DFT results

r2SCAN on HSE06 geometries predicts that a Pt dopant on an Al site (Pt_Al) in 2H-AlN (charge -2, spin 1/2, about C1 symmetry, nucleus: Al with 4 N at 1.82 to 1.90 Å, 3.02 Å from the atom with the most spin) (remark: the isotropic part lacks core polarization) has a ²⁷Al isotropic hyperfine coupling constant of 13.5 MHz and an axial part b of the aluminum-27 hyperfine interaction (A∥ = A_iso + 2b) of 1.61 MHz. r2SCAN on HSE06 geometries predicts that the Ga–C complex (Ga_Al–C_O) in alpha-Al2O3 (charge +1, spin 1/2, about C1 symmetry, nucleus: Al with 5 O at 1.87 to 2.01 Å and 1 C at 1.94 Å, 1.94 Å from the atom with the most spin) (remark: this charge is never the stable one; the isotropic part lacks core polarization) has a ²⁷Al isotropic hyperfine coupling constant of -35.5 MHz and an axial part b of the aluminum-27 hyperfine interaction (A∥ = A_iso + 2b) of 0.74 MHz.